Simulation summary

Task: estimate the r²SCAN result for Ca2NiN2 (space group I4/mmm).
Answer: modulus of rigidity (G) 53.6 GPa and Young's modulus of elasticity 135 GPa